DFT results

PET-MAD-S 1.6 (machine-learned potential) gives TiTaSi2 [Pmmm] a Hill shear modulus of 71.92 GPa, a Hill-averaged Young's modulus of 185.6 GPa, a ν (Hill average) of 0.290, a longitudinal wave velocity of the polycrystalline aggregate of 5.560 km/s, a transverse elastic wave velocity in the polycrystal of 3.023 km/s and a Debye temperature (elastic) of 406.8 K.